crystal & system & theory & remark & result \\
\hline
Si(100)-(2×1):Br with one Br per dimer Si atom & one impact of a neutral 75 eV Ar atom, incident along the normal, aimed at a point 0.1 Å from the highest Si atom, on a line that passes 0.77 Å from Br 2.1 Å above the top and 0.10 Å from Si at the top, slab at 0 K & r²SCAN molecular dynamics & the total energy wasn't well conserved; one trajectory, not a mean & kinetic energy of the atoms that stay (at the run's end, after 677 fs) 8.67 eV; gain in potential energy (at the run's end, after 677 fs) 24.17 eV; energy carried off by the damping that stands for the surrounding solid (at the run's end, after 677 fs) 28.49 eV \\
initially bare monoclinic HfO2(-111), after adding 10.7 HCl per nm² & one impact of a neutral 25 eV Ar atom, incident along the normal, on a line that passes 1.65 Å from Cl 1.4 Å below the top and 0.67 Å from H 4.0 Å below the top, slab at 0 K & r²SCAN molecular dynamics & the total energy wasn't well conserved; one trajectory, not a mean & kinetic energy of the atoms that stay (at the run's end, after 630 fs) 4.12 eV; gain in potential energy (at the run's end, after 630 fs) 6.59 eV; energy carried off by the damping that stands for the surrounding solid (at the run's end, after 630 fs) 12.87 eV \\
Mo(110)(2×1)-O at half-monolayer coverage, threefold-hollow sites & one impact of a neutral 50 eV Ar atom, incident at 55° from the normal, on a line that passes 1.28 Å from O 1.1 Å above the top and 1.56 Å from Mo at the top, slab at 0 K & r²SCAN molecular dynamics & one trajectory, not a mean & kinetic energy of the atoms that stay (at the run's end, after 374 fs) 5.68 eV; gain in potential energy (at the run's end, after 374 fs) 8.98 eV; energy carried off by the damping that stands for the surrounding solid (at the run's end, after 374 fs) 10.58 eV \\
rearranged configuration of F- and NH-bearing amorphous Si3N4 & one impact of a neutral 5 eV H atom, incident along the normal, aimed at a point 0.1 Å from the highest Si atom, on a line that passes 0.69 Å from F 0.6 Å above the top and 0.10 Å from Si 0.8 Å below the top, slab at 0 K & r²SCAN molecular dynamics & the total energy wasn't well conserved; one trajectory, not a mean; a learned potential made the glass & kinetic energy of the atoms that stay (at the run's end, after 116 fs) 0.69 eV; gain in potential energy (at the run's end, after 116 fs) 0.70 eV; energy carried off by the damping that stands for the surrounding solid (at the run's end, after 116 fs) 0.12 eV \\
pristine tungsten (100) surface & one impact of a neutral 25 eV He atom, incident along the normal, on a line that passes 1.18 Å from W at the top and 1.79 Å from W at the top, slab at 0 K & r²SCAN molecular dynamics & one trajectory, not a mean & kinetic energy of the atoms that stay (at the run's end, after 351 fs) 6.45 eV; gain in potential energy (at the run's end, after 351 fs) 7.47 eV; energy carried off by the damping that stands for the surrounding solid (at the run's end, after 351 fs) 4.25 eV \\